Calculated properties

* NaGaSi (P6₃/mmc): SevenNet-l3i5 (machine-learned potential) c44 5.36 GPa, ν_H 0.327, polycrystalline longitudinal sound velocity 4.541 km/s, S-wave velocity of the polycrystalline material 2.305 km/s, Debye temperature from elastic constants 270.2 K
* Rb₂TeBr₃Cl₃ (Cm): PBEsol mean atomic volume 32 Å^3/atom
* AgAu₄Sn (F4̄3m): HSE06 mean atomic volume 20 Å^3/atom
* Pb₂SeBr₂ (R3̄m): LDA lowest Γ-point phonon frequency excluding acoustic modes (imaginary reported as negative) 44.32 cm^-1